First-principles data

formula, symmetry, method, volume [Å³/atom]
Br2 Mg1, No. 186, rev-vdW-DF2, 26.6
N2 V1 W2 Zr1, No. 38, HSE, 12.5
C1 Si3, No. 160, PET-OMAD-S (machine-learned potential), 14.5
Al1 Cu1 Ti1 Zn1, No. 216, rev-vdW-DF2, 14.3